When gaseous NbCl4(SMe)⁺ (doublet, cation of: tetrachloro(methanethiolato)niobium) is calculated with ωB97X-D3(BJ), the largest Cl-Nb-S angle is 178 degrees.